Calculated properties

[PBEsol] HfTiO4 (I-4m2, No. 119), -2.4% biaxial strain parallel to (001) (remark: without LO-TO splitting): highest optical phonon frequency at Γ = 735 1/cm
[PBEsol] In5AlN6 (Cm, No. 8): unit-cell parameter a = 12.74 angstrom, lattice parameter b = 3.455 angstrom, length of lattice vector c = 8.214 angstrom, crystal density = 6.508 g/cm3, mean nearest-neighbour (NN) spacing = 2.063 angstrom, angle between the a and c axes of the conventional cell = 104.9 degrees
[PBE] Ge2SiC (Pmm2, No. 25), +2% uniaxial strain parallel to [010]: volume per atom = 16.5 Å^3/atom
[MACE-MPA-0 (machine-learned potential)] MnAl2B6 (R-3m, No. 166) (remark: without LO-TO splitting): highest optical phonon frequency at Γ = 775 1/cm